DFT results

Q: What does r²SCAN+rVV10 give for the PH₃/α-Al₂O₃(0001) adsorption system, fluorinated surface with 15.3 bridging fluorine atoms/nm² (associative (non-dissociative) adsorption at 0.73 nm⁻²)?
A: The E_def,surf is 0.00 eV, the adsorbate deformation energy is 0.00 eV, the adsorbate-slab interaction energy, excluding deformation energies is -0.15 eV, the change in nonlocal dispersion energy on adsorption is -0.11 eV, the ΔZPE of adsorption is 0.03 eV and the harmonic wavenumber of the highest-frequency adsorbate mode is 2402 cm⁻¹.

Task: estimate the r²SCAN+rVV10 result for EtCOOH adsorbed on fluorinated monoclinic HfO2(-111), with 18.3 F per nm² (associative (non-dissociative) adsorption at 0.76 nm⁻²) (remark: the surface is metastable, as it has a lower form; a bond of the surface opens).
Answer: E_def,surf 0.85 eV, adsorbate deformation energy 0.21 eV, adsorbate-slab interaction energy, excluding deformation energies -2.62 eV and change in nonlocal dispersion energy on adsorption -0.36 eV